At the r2SCAN0 level, KLi2As in R-3m, #166 shows a theoretical energy band gap of 1.97 eV.